| Formula | Symmetry | Case | Method | Result |
|---|---|---|---|---|
| NiTi₂ZrSi₄ | Pm | V_Ni⁰ defect, supercell of 32 atoms | HISS+SOC | D(E) averaged from about 0.4 eV below to about 0.4 eV above EF 0.346 states/eV per atom |
| IrAsTe | P2₁/c | (010) facet, 12.3 Å thick film | HSE06 | computed smallest direct gap 0.614 eV |
| Pt2CuGa | Fmmm | - | SG4 | D(E) averaged from about 0.4 eV below to about 0.4 eV above EF 0.260 states/eV per atom |
| TiZrN₂ | P4mm | C_N defect (site 1 of 8), doped with 6.25% carbon | HSE06 | D(E) averaged from about 0.4 eV below to about 0.4 eV above EF 0.309 states/eV per atom |